Computed values

| Compound | Case | Method | Sn-N distance (bond to the leaving group) [Å] | Magnitude of the imaginary frequency [cm-1] | Sn-F distance (forming bond) [Å] | Angle between the forming bond and the bond to the leaving group [degrees] |
|---|---|---|---|---|---|---|
| the first transition state in the aqueous cleavage of the Sn-N bond of SnF3-NHSn(OH)3 (a cluster model of the oxidised surface of a nitride of Sn) by HF2⁻ | 3 further explicit waters, etchant at 1 mol/L, a path on which the metal first binds the new group; at this point: Sn-F forms and H transfer | B3LYP-D4/C-PCM | 2.114 | 69 | 3.065 | 75 |
| first transition state in the aqueous cleavage of the Sn-N bond of SnF3-NHSn(OH)3 (a cluster model of the oxidised surface of a nitride of Sn) by HF with H3O⁺ | 3 further explicit waters, etchant at 1 mol/L, its parts already together, a path on which the metal first binds the new group; at this point: Sn-F forms and 2 H transfers | B3LYP-D4/C-PCM | 2.164 | 58 | 3.392 | 70 |